{"compound": "Mn₂Ag₂NiO₆", "space_group": "R3", "method": "GW (G0W0@HSE06)", "calculated band-gap energy [eV]": 3.2}
{"compound": "IrSr₆O", "space_group": "P3̄1m", "system": "-0.8% axial strain in the [0001] direction", "method": "PBEsol", "calculated band-gap energy [eV]": 0.0}